{"compound": "reaction Ir(Cp)* + O* → Ir* + cyclo[CH(O)CHCHCHCH]* on Ir(211)", "method": "r2SCAN+rVV10//rev-vdW-DF2", "remark": "the same calculation in rev-vdW-DF2 missed its lab check; the saddle is only one stage's, and another may be higher; a much lower path may exist; DFT didn't follow the whole path", "barrier height from the separately adsorbed reactants [eV]": 2.45}
{"compound": "*CHCHCCHCHO + *O → *CCHCCHCHO + *OH on Ru(0001)", "method": "r2SCAN+rVV10//rev-vdW-DF2", "remark": "the same calculation in rev-vdW-DF2 missed its lab check", "barrier height from the separately adsorbed reactants [eV]": 1.58}
{"compound": "the reaction Rh(CH3)F5* + H* → RhF5* + CH4* on Rh(111)", "method": "r2SCAN+rVV10//rev-vdW-DF2", "remark": "the same calculation in rev-vdW-DF2 missed its lab check; the energy of spin polarization is rev-vdW-DF2's; may be too high, as its change with spin is borrowed; the saddle is only one stage's, and another may be higher; a much lower path may exist; DFT didn't follow the whole path; the slab's lower magnetic state isn't used", "barrier height from the separately adsorbed reactants [eV]": 1.17}
{"compound": "H* + NbF5* → HF* + NbF4* on Si-terminated NbSi2(10-12)", "method": "optB88-vdW//rev-vdW-DF2", "remark": "the same calculation in rev-vdW-DF2 missed its lab check; the saddle is only one stage's, and another may be higher; the barrier may be too low, as DFT didn't follow the whole path; DFT didn't follow the whole path", "barrier height from the separately adsorbed reactants [eV]": 1.87}
{"compound": "conversion of surface-bound Al(CH3)3 and MoO2I2 into surface-bound Al(CH3)3I and MoO2I on Mo(110)", "method": "RPBE//rev-vdW-DF2", "remark": "close to its periodic image, so may depend on the cell's size; only an estimate, as no saddle converged", "barrier height from the separately adsorbed reactants [eV]": 1.37}
{"compound": "surface reaction Al(CH3)2Cl2* + RuCl3* ⟶ Ru(CH3)Cl3* + Al(CH3)Cl2* on the Al-terminated RuAl(100) slab", "method": "r2SCAN+rVV10//rev-vdW-DF2", "remark": "the same calculation in rev-vdW-DF2 missed its lab check; a bond is so stretched that an adsorbate may be little more than its pieces; the barrier may be far too high, as the path may not begin at the reactant's lowest pose; only an estimate, as no saddle converged", "barrier height from the separately adsorbed reactants [eV]": 0.96}
{"compound": "the reaction CH3CH(CH3)N* + O* → CH3C(CH3)N* + OH* on Cu(111)", "method": "RPBE//rev-vdW-DF2", "barrier height from the separately adsorbed reactants [eV]": 0.93}
{"compound": "H* + TiCl4* → HCl* + TiCl3* on Al-terminated Al3Ti(110)", "method": "RPBE//rev-vdW-DF2", "barrier height from the separately adsorbed reactants [eV]": 1.62}
{"compound": "MoF2* + H* -> MoF* + HF* step on the Si-terminated tetragonal MoSi2(112) slab", "method": "r2SCAN+rVV10//rev-vdW-DF2", "remark": "the same calculation in rev-vdW-DF2 missed its lab check; the surface itself rearranges", "barrier height from the separately adsorbed reactants [eV]": 0.52}
{"compound": "*CH3 + *O → *CH2 + *OH on Pt(111)", "method": "rev-vdW-DF2", "remark": "this method missed its lab check", "barrier height from the separately adsorbed reactants [eV]": 1.46}
{"compound": "the reaction iPr-amd* + H2O* → HiPr-amd* + OH* on Co(0001)", "system": "HiPr-amd: N,N'-diisopropylacetamidine, iPr-amd: N,N'-diisopropylacetamidinate", "method": "r2SCAN+rVV10//rev-vdW-DF2", "remark": "the same calculation in rev-vdW-DF2 missed its lab check", "barrier height from the separately adsorbed reactants [eV]": 0.31}
{"compound": "reaction Sc(CH3CH(CH2)CH3)Cp2* + H* → ScCp2* + CH3CH(CH3)CH3* on Al/Sc-terminated Al3Sc(111)", "method": "r2SCAN+rVV10//rev-vdW-DF2", "remark": "the same calculation in rev-vdW-DF2 missed its lab check; a pose with a barely broken bond is lower", "barrier height from the separately adsorbed reactants [eV]": 1.11}
{"compound": "reaction Co(iPr-amd)2* + H* → Co(iPr-amd)* + HiPr-amd* on Co/Si-terminated CoSi(100)", "system": "HiPr-amd: N,N'-diisopropylacetamidine, iPr-amd: N,N'-diisopropylacetamidinate", "method": "r2SCAN+rVV10//rev-vdW-DF2", "remark": "the same calculation in rev-vdW-DF2 missed its lab check; the energy of spin polarization is rev-vdW-DF2's; close to its periodic image, so may depend on the cell's size; the barrier may be far too high, as the path may not begin at the reactant's lowest pose; the slab's lower magnetic state isn't used", "barrier height from the separately adsorbed reactants [eV]": 1.33}
{"compound": "surface reaction MoI4* + SiCl3* ⟶ MoI3* + SiCl3I* on the Si-terminated Mo3Si(110) slab", "method": "RPBE//rev-vdW-DF2", "barrier height from the separately adsorbed reactants [eV]": 1.06}
{"compound": "SiH4(a) + Cl(a) → SiH3(a) + HCl(a) on C54 TiSi2(111) (Si-terminated)", "method": "optB88-vdW//rev-vdW-DF2", "remark": "the same calculation in rev-vdW-DF2 missed its lab check; a pose with a barely broken bond is lower", "barrier height from the separately adsorbed reactants [eV]": 1.04}
{"compound": "the reaction WOCl4* + AlH2* → WOCl3* + AlH2Cl* on W(110)", "method": "rev-vdW-DF2", "remark": "this method missed its lab check; close to its periodic image, so may depend on the cell's size; the barrier may be far too high, as the path may not begin at the reactant's lowest pose; only an estimate, as no saddle converged", "barrier height from the separately adsorbed reactants [eV]": 0.66}